DFT results

## Cu₃W/a-ZrO₂
DFT (r2SCAN) results
remark: a learned potential made the glass
Φ_m,vac (separated metal slab): 4.16 eV
unrelaxed work of separation: 1.45 J m⁻²

## Pt3Cd on amorphous HfSiO4
DFT (r2SCAN) results
remark: a learned potential made the glass
Φ_m,vac (separated metal slab): 4.37 eV
unrelaxed work of separation: 0.822 J m⁻²

## Co₃Rh/a-Al₂O₃
DFT (r2SCAN) results
remark: a learned potential made the glass
Φ_m,vac (separated metal slab): 4.42 eV
unrelaxed work of separation: 1.60 J m⁻²

## CuZn on amorphous HfO2
DFT (r2SCAN) results
remark: a learned potential made the glass
Φ_m,vac (separated metal slab): 4.21 eV
unrelaxed work of separation: 1.04 J m⁻²

## W/a-HfSiO₄
DFT (r2SCAN) results
remark: a learned potential made the glass
Φ_m,vac (separated metal slab): 4.21 eV
unrelaxed work of separation: 1.94 J m⁻²

## Mo₃Cu/a-ZrO₂
DFT (r2SCAN) results
remark: a learned potential made the glass
Φ_m,vac (separated metal slab): 4.14 eV
unrelaxed work of separation: 2.34 J m⁻²

## IrY/a-Al₂O₃
DFT (r2SCAN) results
remark: a learned potential made the glass
Φ_m,vac (separated metal slab): 2.83 eV
unrelaxed work of separation: 2.67 J m⁻²

## MoV/a-ZrO₂
DFT (r2SCAN) results
remark: a learned potential made the glass
Φ_m,vac (separated metal slab): 4.03 eV
unrelaxed work of separation: 3.24 J m⁻²

## Cd₃Ti/a-HfO₂
DFT (r2SCAN) results
remark: a learned potential made the glass
Φ_m,vac (separated metal slab): 3.52 eV
unrelaxed work of separation: 1.67 J m⁻²

## Ru3Ir on amorphous ZrO2
DFT (r2SCAN) results
remark: a learned potential made the glass
Φ_m,vac (separated metal slab): 4.56 eV
unrelaxed work of separation: 2.10 J m⁻²

## Mo₃Sn/a-Al₂O₃
DFT (r2SCAN) results
remark: a learned potential made the glass
Φ_m,vac (separated metal slab): 4.27 eV
unrelaxed work of separation: 0.761 J m⁻²

## CdHf/a-HfO₂
DFT (r2SCAN) results
remark: a learned potential made the glass
Φ_m,vac (separated metal slab): 3.66 eV
unrelaxed work of separation: 1.93 J m⁻²

## CdRu/a-Al₂O₃
DFT (r2SCAN) results
remark: a learned potential made the glass
Φ_m,vac (separated metal slab): 3.87 eV
unrelaxed work of separation: 0.615 J m⁻²

## Zr₃Ti/a-HfO₂
DFT (r2SCAN) results
remark: a learned potential made the glass
Φ_m,vac (separated metal slab): 3.49 eV
unrelaxed work of separation: 3.75 J m⁻²

## AlAu/a-Al₂O₃
DFT (r2SCAN) results
remark: a learned potential made the glass
Φ_m,vac (separated metal slab): 4.32 eV
unrelaxed work of separation: 1.64 J m⁻²

## AgPb/a-Al₂O₃
DFT (r2SCAN) results
remark: a learned potential made the glass
Φ_m,vac (separated metal slab): 3.88 eV
unrelaxed work of separation: 0.252 J m⁻²

## NbZr/a-HfO₂
DFT (r2SCAN) results
remark: a learned potential made the glass
Φ_m,vac (separated metal slab): 3.57 eV
unrelaxed work of separation: 3.46 J m⁻²

## CaNi/a-HfO₂
DFT (r2SCAN) results
remark: a learned potential made the glass
Φ_m,vac (separated metal slab): 2.75 eV
unrelaxed work of separation: 2.52 J m⁻²

## YZr/a-ZrO₂
DFT (r2SCAN) results
remark: a learned potential made the glass
Φ_m,vac (separated metal slab): 3.11 eV
unrelaxed work of separation: 4.22 J m⁻²

## Co₃Zr/a-ZrO₂
DFT (r2SCAN) results
remark: a learned potential made the glass
Φ_m,vac (separated metal slab): 3.74 eV
unrelaxed work of separation: 3.15 J m⁻²

## MnPb/a-HfO₂
DFT (r2SCAN) results
remark: a learned potential made the glass
Φ_m,vac (separated metal slab): 3.95 eV
unrelaxed work of separation: 0.323 J m⁻²

## Tc₃Ir/a-ZrO₂
DFT (r2SCAN) results
remark: a learned potential made the glass
Φ_m,vac (separated metal slab): 4.40 eV
unrelaxed work of separation: 2.62 J m⁻²

## Ca3Pt on amorphous HfO2
DFT (r2SCAN) results
remark: a learned potential made the glass
Φ_m,vac (separated metal slab): 2.78 eV

## GaPb/a-ZrO₂
DFT (r2SCAN) results
remark: a learned potential made the glass
Φ_m,vac (separated metal slab): 3.93 eV
unrelaxed work of separation: 0.394 J m⁻²